Q: What does r²SCAN+rVV10 give for Ba$_{2}$KPaSe$_{5}$ [Immm]?
A: The effective mass of holes in the b direction is 0.41 mₑ, the m$_{h}$* (∥ c) is 6.4 mₑ and the m$_{h}$* along a is 7.0 mₑ.

Q: What does r2SCAN give for Ba$_{3}$Ca$_{2}$Ge$_{2}$N$_{6}$ [C2/c]?
A: The m*$_{h}$ (20° off [10$\bar{1}$]) is 1.4 mₑ, the m*$_{h}$ (4° off [101]) is 1.8 mₑ and the effective mass of holes in the b direction is 8.0 mₑ.

Q: What does r2SCAN give for F$_{4}$Li$_{2}$Pd [P2$_{1}$/c]?
A: The m$_{h}$* along a is 0.56 mₑ and the out-of-plane hole effective mass (⊥ ab) is 17 mₑ.

Task: estimate the r²SCAN+rVV10 result for C17H12BrClN2O [P-1].
Answer: hole effective mass at 4° from the a axis 1.3 mₑ and m*$_{h}$ (13° off [011]) 14 mₑ

Q: What does r²SCAN+rVV10 give for Li$_{2}$PRbSe$_{4}$ [I$\bar{4}$2m]?
A: The hole effective mass m$_{h}$* in the (001) plane is 1.9 mₑ and the m$_{h}$* (∥ c) is 1.7 mₑ.

Task: estimate the r²SCAN+rVV10 result for BiFrPb [Imm2].
Answer: effective mass of holes in the b direction 0.19 mₑ, m$_{h}$* (∥ c) 2.5 mₑ and m$_{h}$* along a 8.9 mₑ

Q: What does r²SCAN+rVV10 give for LiAgSnCl4 [Imma]?
A: The m$_{h}$* (∥ c) is 1.4 mₑ, the m$_{h}$* along a is 3.6 mₑ and the effective mass of holes in the b direction is 4.0 mₑ.

Task: estimate the r²SCAN+rVV10 result for OSr$_{2}$Te [Cmcm].
Answer: m$_{h}$* along a 0.19 mₑ, m$_{h}$* (∥ c) 1.6 mₑ and effective mass of holes in the b direction 2.0 mₑ